First-principles data

Within DFT (PBE), Al2GaInO6 (Cm) (remark: doubtful: it includes the strain energy of another functional's geometry) is found to have an energy of mixing from InGa3O6 and InAl3O6 in the Cm structure of -1.151 meV/atom.
Within DFT (PBE), Al5GaIn2O12 (P1) is found to have an energy of mixing from InGa3O6 and InAl3O6 in the Cm structure of -1.558 meV/atom.